DFT results

crystal & system & method & remark & result \\
\hline
Al$_{3}$Sc (L12, Cu3Au structure type), Σ5 (310)[001] symmetric tilt GB, Mg on Al site & replacing Al at the most open boundary site, coverage of one solute atom per 1.06 nm² & r2SCAN meta-GGA & not checked against measurements & segregation energy relative to a substitutional site in bulk Al$_{3}$Sc (negative = favorable segregation) 0.03 eV \\
Ru incorporated on an interfacial Sc lattice site in a commensurate Al$_{3}$Sc(111)/Ti(0001) heterostructure & A = 0.87 nm² per solute, coincidence lattice of 1:4 surface meshes, azimuthal rotation 0°, Ti strained by -1.6% and -1.6% & DFT (PBEsol) & not checked against measurements; an idealized interface, with no sites tried inside the Ti & segregation energy at the most stable site, relative to a substitutional site in bulk Al$_{3}$Sc (negative = favorable segregation) -1.42 eV \\